According to DFT-PBE, tetragonal LaLuGa2O6 (space group P4/mmm) has a CBM effective mass of 0.58 m0.